formula; case; theory; remark; result
wurtzite gallium(III) nitride; calcium replacing gallium, charge 0, spin 1/2, about Cs symmetry, nucleus: Ga with 4 N at 1.93 to 1.95 Å, 4.67 Å from the atom with the most spin, mean of 2 alike; DD-PBE0 on HSE06 geometries; -; "nuclear quadrupole coupling constant (NQCC) of gallium-69 -5.34 MHz; N↑ − N↓ in the atom's Voronoi cell 0.004 electrons"
monoclinic gallium(III) oxide; vanadium replacing gallium, charge +1, spin 1/2, on the Ga site with 6 O at a mean 2.00 Å, about Cs symmetry, nucleus: Ga with 4 O at 1.82 to 1.89 Å, 3.34 Å from the atom with the most spin, mean of 2 alike; hybrid DFT (HSE06); the sign means little, as η is near 1; "nuclear quadrupole coupling constant (NQCC) of gallium-69 24.3 MHz; nuclear quadrupole coupling asymmetry η 0.91"